DFT results

crystal & symmetry & case & theory & remark & result \\
\hline
Si2N2O & Cmc21 & V_{Si}, net spin moment: 1 μB for charge +1, 0 μB for charge 0 & r2SCAN meta-GGA & this method missed its lab check & trap level Et − Ev (+1/0) 0.60 eV; trap depth Ec − Et (+1/0) 5.02 eV \\
C & Fd-3m & V_{C}-N_{C} pair, global-minimum configuration found for each charge state & HSE06 hybrid DFT & - & trap level Et − Ev (0/-1) 2.61 eV; pressure coefficient of ε(0/-1) − EV -1 meV/GPa; pressure coefficient of EC − ε(0/-1) 6 meV/GPa \\
Br adatom on free-standing monolayer h-BN & - & - & r²SCAN+rVV10+SOC & such values missed their lab check & trap level Et − Ev (+1/0) -0.94 eV; (+1/0) charge transition level relative to the vacuum level -6.98 eV; trap level Et − Ev (0/-1) 2.06 eV; (0/-1) charge transition level relative to the vacuum level -3.98 eV \\
ZrO2 & Pca21 & Na_{Zr} & HSE06 hybrid DFT & the host's gap may be too narrow & trap level Et − Ev (0/-1) 1.08 eV; trap depth Ec − Et (0/-1) 4.45 eV; trap level Et − Ev (-1/-3) 1.52 eV; trap depth Ec − Et (-1/-3) 4.01 eV \\